First-principles data

formula; lab value; method; theoretical bandgap energy [eV]
zinc blende indium phosphide; band gap 1.3 eV (p-type); LDA; 0.5